Calculated properties

Cu₂InBi₂Se₂O₄ (space group I4/mmm), Fe_{Bi}, 1/8 substitution by HSE12 => total spin moment per cell 2.525 Bohr magnetons, maximum local spin moment 2.725 Bohr magnetons
francium chromium selenide (Fr₂CrSe₂) (space group Ibam), In_{Cr}, 1/6 substitution by HSE06 hybrid DFT => total spin moment per cell 21 Bohr magnetons, maximum local spin moment 3.862 Bohr magnetons
V6PdSb (space group Pm-3), Pt substituting for Pd, 1 in 4 by DFT (PBEsol) (remark: doubtful) => total spin moment per cell 1.754 Bohr magnetons
silicon dioxide (space group C2/m), Br_{O} (site 4 of 8), 1/24 substitution by DFT (PBEsol) => total spin moment per cell 1 Bohr magnetons, maximum local spin moment 0.259 Bohr magnetons
palladium pyrophosphate (space group C2/c), Ga_{Pd} (site 2 of 2), 1/8 substitution by r2SCAN+rVV10 => total spin moment per cell 1 Bohr magnetons, maximum local spin moment 0.762 Bohr magnetons
NaScAs₂O₇ (space group C2), neutral V_{As}, 33 atoms/cell by DFT (PBEsol) => total spin moment per cell 1 Bohr magnetons, maximum local spin moment 0.351 Bohr magnetons
Rb₂MnCl₅Br (space group I4mm), neutral V_{Mn}, 36 atoms/cell by DFT (PBEsol) => total spin moment per cell 9 Bohr magnetons, maximum local spin moment 2.883 Bohr magnetons
WO3 (space group Pm-3m), Mn substituting for W, 1 in 8 by DFT-LDA (remark: doubtful: the moment doesn't fit the electron count, so bands are partly filled on this k-mesh) => total spin moment per cell 0.827 Bohr magnetons, maximum local spin moment 0.456 Bohr magnetons
potassium hexaiodoplatinate(IV) (space group P4/mnc), Te_{I} (5-fold site), 1/24 substitution by DFT (PBEsol) => total spin moment per cell 1 Bohr magnetons, maximum local spin moment 0.304 Bohr magnetons
AgInSe2 (space group R-3m), Mn substituting for Ag, 25% Mn by DFT-LDA (remark: doubtful: the moment doesn't fit the electron count, so bands are partly filled on this k-mesh) => total spin moment per cell 4.902 Bohr magnetons, maximum local spin moment 4.097 Bohr magnetons
RuRh2Pd (space group P4/mmm), Co substituting for Ru, 1 in 8 by DFT (PBEsol) (remark: doubtful) => total spin moment per cell 1.114 Bohr magnetons
NaBa₄B₃N₆ (space group Im-3m), K_{Ba}, 1/16 substitution by DFT (PBEsol) (remark: doubtful: the moment doesn't fit the electron count, so bands are partly filled on this k-mesh) => total spin moment per cell 0.558 Bohr magnetons, maximum local spin moment 0.013 Bohr magnetons
barium nickel oxide (Ba₆Ni₅O₁₅) (space group R32), Pd_{Ni} (site 2 of 3), 1/5 substitution by DFT (PBEsol) => total spin moment per cell 2 Bohr magnetons, maximum local spin moment 1.482 Bohr magnetons
calcium metasilicate-walstromite, Bi_{Ca} (site 1 of 3), 1/6 substitution by DFT (PBEsol) (remark: doubtful: the cell isn't fully relaxed) => total spin moment per cell 1 Bohr magnetons, maximum local spin moment 0.238 Bohr magnetons
15R-silicon carbide, Pt_{Si} (site 4 of 5), 1/35 substitution by r2SCAN meta-GGA => total spin moment per cell 2 Bohr magnetons
Mo4S5SeTe2 (space group Pm), neutral S vacancy (site 3 of 5), 24-atom cell by r2SCAN+D3(BJ) (remark: doubtful) => total spin moment per cell 0.125 Bohr magnetons, maximum local spin moment 0.097 Bohr magnetons